{"compound": "WAg", "space_group": "Cmmm, No. 65", "system": "pressure: 7.5 GPa", "method": "GGA-PBEsol", "longest distance from W to its first shell of neighbours [Å]": 3.175, "change in volume [%]": -3.556}
{"compound": "W6C5", "space_group": "C2/m, No. 12", "system": "+1.5% [100] uniaxial strain", "method": "DFT-LDA", "longest distance from W to its first shell of neighbours [Å]": 2.286, "mean transverse strain [%]": -0.405}
{"compound": "TiWO5", "space_group": "Pmn21, No. 31", "method": "r²SCAN", "longest distance from W to its first shell of neighbours [Å]": 2.109}
{"compound": "W2O3S3", "space_group": "Cmm2, No. 35", "system": "+0.5% [010] uniaxial strain", "method": "PBE+D3(BJ)", "longest distance from W to its first shell of neighbours [Å]": 2.357, "mean transverse strain [%]": -0.633}
{"compound": "W2MoSi6", "space_group": "C222, No. 21", "method": "GGA-PBE", "longest distance from W to its first shell of neighbours [Å]": 2.684}
{"compound": "ZrWAl6", "space_group": "C2/m", "system": "-1% biaxial strain in the (001) plane", "method": "GGA-PBEsol", "longest distance from W to its first shell of neighbours [Å]": 2.867, "strain normal to the (001) plane [%]": 0.675}
{"compound": "FeWSn2", "space_group": "P21", "system": "+1.6% biaxial strain in the (010) plane", "method": "GGA-PBE", "longest distance from W to its first shell of neighbours [Å]": 3.085, "strain normal to the (010) plane [%]": -1.239}
{"compound": "W3O8", "space_group": "Cmmm", "method": "GGA-PBE", "longest distance from W to its first shell of neighbours [Å]": 2.138}
{"compound": "WTiSi2", "space_group": "Imm2, No. 44", "method": "GGA-PBEsol", "longest distance from W to its first shell of neighbours [Å]": 3.086}
{"compound": "Zn6MoWN8", "space_group": "Pm", "system": "+1% biaxial strain in the (010) plane", "method": "r²SCAN", "longest distance from W to its first shell of neighbours [Å]": 1.886, "strain normal to the (010) plane [%]": -0.891}
{"compound": "Ti2W5", "space_group": "Fmmm, No. 69", "system": "-0.75% [001] uniaxial strain", "method": "GGA-PBEsol", "longest distance from W to its first shell of neighbours [Å]": 2.745, "mean transverse strain [%]": 0.225}
{"compound": "WCoPtNi", "space_group": "Pmmm", "system": "+1.6% biaxial strain in the (001) plane", "method": "GGA-PBEsol", "longest distance from W to its first shell of neighbours [Å]": 2.678, "strain normal to the (001) plane [%]": -1.656}
{"compound": "WGeSi", "space_group": "Cmcm, No. 63", "system": "(010)-plane biaxial strain: +1%", "method": "r²SCAN", "longest distance from W to its first shell of neighbours [Å]": 2.707, "strain normal to the (010) plane [%]": -0.369}
{"compound": "WGeSiO6", "space_group": "P2, No. 3", "system": "pressure: 3 GPa", "method": "rev-vdW-DF2", "longest distance from W to its first shell of neighbours [Å]": 1.838, "change in volume [%]": -9.975}
{"compound": "Ti2WGe6", "space_group": "C222", "system": "+3% biaxial strain in the (001) plane", "method": "r²SCAN", "longest distance from W to its first shell of neighbours [Å]": 2.925, "strain normal to the (001) plane [%]": -1.057}
{"compound": "ordered W0.5Mo0.5Ge0.5Si1.5", "space_group": "Amm2, No. 38", "system": "-0.75% [001] uniaxial strain", "method": "GGA-PBE", "longest distance from W to its first shell of neighbours [Å]": 2.701, "mean transverse strain [%]": 0.132}
{"compound": "TaWMoP3", "space_group": "Amm2, No. 38", "system": "+1.2% [100] uniaxial strain", "method": "GGA-PBEsol", "longest distance from W to its first shell of neighbours [Å]": 2.471, "mean transverse strain [%]": -0.435}
{"compound": "ordered W0.5Mo0.5Ni", "space_group": "Pmm2, No. 25", "system": "(100)-plane biaxial strain: +0.8%", "method": "GGA-PBEsol", "longest distance from W to its first shell of neighbours [Å]": 2.730, "strain normal to the (100) plane [%]": -0.598}
{"compound": "NbW5", "space_group": "Cmmm", "method": "GGA-PBEsol", "longest distance from W to its first shell of neighbours [Å]": 3.216}
{"compound": "ordered W0.5Mo0.5Si2", "space_group": "C2/m, No. 12", "system": "-1% [100] uniaxial strain", "method": "GGA-PBEsol", "longest distance from W to its first shell of neighbours [Å]": 2.612, "mean transverse strain [%]": 0.178}
{"compound": "ordered W0.75Mo0.25O3", "space_group": "Pmm2, No. 25", "system": "(001)-plane biaxial strain: -1.6%", "method": "GGA-PBE", "longest distance from W to its first shell of neighbours [Å]": 1.895, "strain normal to the (001) plane [%]": 2.306}
{"compound": "HfWO5", "space_group": "Pm, No. 6", "system": "(100)-plane biaxial strain: -3%", "method": "GGA-PBEsol", "longest distance from W to its first shell of neighbours [Å]": 2.149, "strain normal to the (100) plane [%]": 1.809}
{"compound": "ordered W0.5Mo0.5GeSi", "space_group": "Cm, No. 8", "system": "(001)-plane biaxial strain: -1%", "method": "GGA-PBEsol", "longest distance from W to its first shell of neighbours [Å]": 2.710, "strain normal to the (001) plane [%]": 0.362}
{"compound": "ordered W0.5Mo0.5C", "space_group": "Pmm2, No. 25", "system": "+1.6% [010] uniaxial strain", "method": "r²SCAN", "longest distance from W to its first shell of neighbours [Å]": 2.207, "mean transverse strain [%]": -0.349}
{"compound": "ordered NbW0.5Mo0.5Se4", "space_group": "Pmm2, No. 25", "method": "r2SCAN+D3(BJ)", "longest distance from W to its first shell of neighbours [Å]": 2.554}
{"compound": "ordered W0.75Mo0.25Te2", "space_group": "Pm, No. 6", "system": "(001)-plane biaxial strain: +3%", "method": "PBE+D3(BJ)", "longest distance from W to its first shell of neighbours [Å]": 2.939, "strain normal to the (001) plane [%]": -2.907}
{"compound": "W2NbMoGe2Si6", "space_group": "Pm", "system": "-1% biaxial strain in the (001) plane", "method": "GGA-PBEsol", "longest distance from W to its first shell of neighbours [Å]": 2.743, "strain normal to the (001) plane [%]": 0.433}
{"compound": "HfZrW2Mo2", "space_group": "Imm2", "system": "at 9 GPa", "method": "r²SCAN", "longest distance from W to its first shell of neighbours [Å]": 2.664, "change in volume [%]": -3.791}
{"compound": "wolframite nickel tungsten oxide", "system": "-1.5% [001] uniaxial strain", "method": "GGA-PBEsol", "longest distance from W to its first shell of neighbours [Å]": 2.107, "mean transverse strain [%]": 0.491}
{"compound": "TiVW2N2", "space_group": "C2221, No. 20", "method": "r²SCAN", "longest distance from W to its first shell of neighbours [Å]": 2.137}
{"compound": "WMo2S6", "space_group": "Cm, No. 8", "system": "+0.75% [010] uniaxial strain", "method": "PBE+D3(BJ)", "longest distance from W to its first shell of neighbours [Å]": 2.409, "mean transverse strain [%]": -0.162}
{"compound": "ordered WSe1.5S0.5", "space_group": "Cm, No. 8", "system": "(001)-plane biaxial strain: +1.6%", "method": "r2SCAN+D3(BJ)", "longest distance from W to its first shell of neighbours [Å]": 2.545, "strain normal to the (001) plane [%]": -0.894}